Computed values

crystal  symmetry  method  enthalpy of formation [eV per atom]
CuCd26Se26At  F-43m, #216  HSEsol  -0.70
Mn3FeSiB4  Immm, #71  DFT (r2SCAN)  -0.32
SiAsSe  Pnna, #52  r2SCAN+rVV10  -0.31
La7TbBi7IO32  P1, #1  DFT (r2SCAN)  -2.11
LuUO4  P4/mmm, #123  DFT (r2SCAN)  -3.73
ThW2  Fd-3m, #227  DFT (r2SCAN)  0.23
ZrCuSiAs-type LaZnAsO  P4/nmm  r2SCAN+rVV10  -2.11
CsK2Sb  P-3m1, #164  HSE06+D3  -0.51
CaAgMo2O8  C2, #5  r2SCAN+U  -1.95
Lu8Zr7N6  P-31m  DFT (r2SCAN)  -1.12
NbIr3  Pm-3m  DFT (r2SCAN)  -0.68
Li23Zr12N23  R3, #146  DFT (r2SCAN)  -1.28
NiSbF5  C2/c  r2SCAN+U  -2.34
CaMg2Te3  P63/mmc  r2SCAN+rVV10  -1.29
Ni2Pt  P2/m, #10  DFT (r2SCAN)  -0.09
Nd6CuW2O13Cl5  P-1, #2  r2SCAN+rVV10  -3.04